Computed values

crystal & case & functional & remark & lg K for complex formation at 25 °C & standard Gibbs energy of reaction (Δ_rG°) at 25 °C [kJ/mol] \\
\hline
aqueous complexation of [Ni(H2O)6]²⁺ by C6H5O7³⁻ yielding [Ni(C6H5O7)(H2O)3]⁻ plus 3 H2O & ligand, in any protonation state: citrate & ωB97M-V/SMD//B3LYP-D4 with 12 explicit outer waters & this method missed its lab check; the method's mean absolute error on like measurements is 1.8 log units & 12.7 & -72.4 \\